Simulation summary

crystal	space group	system	theory	work function [eV]
hexagonal Sc6FeSb2(11-20) surface	No. 189	top layer Sc, then 2 Sc	DFT (r2SCAN)	3.14
hexagonal HfZrN2(10-11) surface	No. 194	top layer Zr, then N and Hf	DFT (r2SCAN)	3.16
orthorhombic LaPtSn3(131) surface	No. 65	top layer PtSn3, then 2 La	DFT (r2SCAN)	3.89
trigonal NiPtIrO6(10-12) surface	No. 163	top layer half a layer of O, then 2 O, half a layer of O and PtIr	DFT (r2SCAN)	6.74